r2SCAN run on AuCuGa2O4 [P-6m2] finished: phonon free energy at 50 K = 62 meV atom⁻¹, phonon free energy at 100 K = 60 meV atom⁻¹, phonon free energy at 200 K = 49 meV atom⁻¹, phonon free energy at 298 K = 31 meV atom⁻¹, phonon free energy at 600 K = -63 meV atom⁻¹, phonon free energy at 1000 K = -242 meV atom⁻¹
r2SCAN+U run on stibivanite (O5Sb2V) [C2/c], at T = 300 K finished: κ_ph = 2.9 W/mK, k_L (no isotope scattering) = 2.9 W/mK, lattice thermal conductivity at a crystallite size of 100 nm = 2.2 W/mK, lattice thermal diffusivity = 1.4 mm²/s, C_V = 2.10 MJ/(m³ K), heat-capacity-weighted anharmonic linewidth (% of frequency) = 2.3
r2SCAN + SOC run on CdSSeZn [P3m1], electrons as charge carriers finished: maximum PF/τ at 300 K = 1.5 ×10¹⁰ W/(m K² s), maximum PF/τ at 600 K = 4.1 ×10¹⁰ W/(m K² s), maximum PF/τ at 900 K = 7.5 ×10¹⁰ W/(m K² s)
r2SCAN run on Cu2O4ScY [P-3m1] finished: average energy of the polar longitudinal-optic modes = 58 meV